First-principles data

DFT (r2SCAN) gives Sc₃CoIr₂ in #164 a volume scaling exponent of the magnetic moment of 1.39 and a modulus of hydrostatic compression of 150 GPa.
DFT (r2SCAN) predicts that Ti₂VAl₃ in #65 has a volume scaling exponent of the magnetic moment of 2.82 and a modulus of hydrostatic compression of 113 GPa.
DFT (r2SCAN) gives Ni₅Zn₄ in #139 a volume scaling exponent of the magnetic moment of 4.83 and a modulus of hydrostatic compression of 160 GPa.
r2SCAN+U predicts that Ba₂FeNbO₆ in #225 has a volume scaling exponent of the magnetic moment of 0.04 and a modulus of hydrostatic compression of 165 GPa.
DFT (r2SCAN) gives Gd₃Al₂ in #136 a volume scaling exponent of the magnetic moment of 0.01 and a modulus of hydrostatic compression of 59.0 GPa.
DFT (r2SCAN) predicts that Ta₂MnRu₃ in #123 has a volume scaling exponent of the magnetic moment of 0.81 and a modulus of hydrostatic compression of 211 GPa.
DFT (r2SCAN) predicts that Zr₄MnPd₃ in #123 has a volume scaling exponent of the magnetic moment of 1.35 and a modulus of hydrostatic compression of 123 GPa.
DFT (r2SCAN) predicts that Ta₄CrSi₃ in #140 has a volume scaling exponent of the magnetic moment of 2.19 and a modulus of hydrostatic compression of 205 GPa.
r2SCAN+U predicts that Ba3YFe2O9 in P-3m1 has a volume scaling exponent of the magnetic moment of 0.58 and a modulus of hydrostatic compression of 129 GPa.
DFT (r2SCAN) gives Ti₅WAl₂ in #139 a volume scaling exponent of the magnetic moment of 1.02 and a modulus of hydrostatic compression of 133 GPa.
DFT (r2SCAN) gives Sc₄Ag in #12 a volume scaling exponent of the magnetic moment of -0.59 and a modulus of hydrostatic compression of 61.3 GPa.
DFT (r2SCAN) gives Y₈Ag₂Ga in #12 a volume scaling exponent of the magnetic moment of 0.94 and a modulus of hydrostatic compression of 53.1 GPa.
DFT (r2SCAN) gives ScFeNiP2 in I-4m2 a volume scaling exponent of the magnetic moment of 2.03 and a modulus of hydrostatic compression of 158 GPa.
DFT (r2SCAN) gives V6ZnAl5 in Immm a volume scaling exponent of the magnetic moment of 1.99 and a modulus of hydrostatic compression of 114 GPa.
DFT (r2SCAN) gives CeFeSi in P4/nmm a volume scaling exponent of the magnetic moment of 3.41 and a modulus of hydrostatic compression of 57.6 GPa.
r2SCAN+rVV10 predicts that Ba3Sb in Pnma has a volume scaling exponent of the magnetic moment of 0.28 and a modulus of hydrostatic compression of 15.6 GPa.